Simulation summary

Q: What does rev-vdW-DF2//r²SCAN+rVV10 give for ZnEt2 adsorbed on Si0.5Ge0.5(100)-(2×1), with one Cl on each dimer atom (coverage 0.82 per nm², reacted: split into ZnC2H5Cl (with Cl from the surface, on Cl) and C2H5 (on Ge), 1 Zn-C bond opened) (remark: not checked against measurements; one random arrangement of the alloy; other products may be lower)?
A: The ΔE_ads, reactive, from the gas phase (exothermic < 0) is -1.43 eV.

Task: estimate the r2SCAN result for wurtzite AlN alloyed with Li and Hf at 8.33% and 16.7% of the cation sites, respectively (fully relaxed, single Al₃₆Hf₈Li₄N₄₈ SQS).
Answer: stiffened longitudinal acoustic velocity along c 7.72 km/s